Calculated properties

Q: What does r2SCAN meta-GGA give for RbTlTiO3 (Cmcm)?
A: The atomic volume is 19.2 Å^3/atom.